Calculated properties

Within r2SCAN, diffusion of the Zn_Ga-V_Ga complex in cubic gallium(III) phosphide (path: the lowest for long-range travel, charge -4) (remark: the pair may not be bound; a rival form or path lies close; not checked against measurements) is found to have a lowest eigenvalue of the saddle-point elastic dipole tensor relative to the orientation-averaged ground state (positive for lattice expansion) of -3.9 eV, an intermediate principal value of the saddle-point elastic dipole tensor relative to the orientation-averaged ground state (positive = expansive) of -0.7 eV and a largest principal value of the saddle-point elastic dipole tensor relative to the orientationally averaged ground-state dipole tensor (positive for lattice expansion) of 5.5 eV.
Indium hopping between interstitial positions in zircon-type ZrSiO4 (path: the lowest for long-range travel along one line, charge +1) was studied in HSE06 (remark: not checked against measurements), where its lowest eigenvalue of the saddle-point elastic dipole tensor relative to the orientation-averaged ground state (positive for lattice expansion) equals -0.8 eV, its intermediate principal value of the saddle-point elastic dipole tensor relative to the orientation-averaged ground state (positive = expansive) equals -0.1 eV and its largest principal value of the saddle-point elastic dipole tensor relative to the orientationally averaged ground-state dipole tensor (positive for lattice expansion) equals 2.6 eV.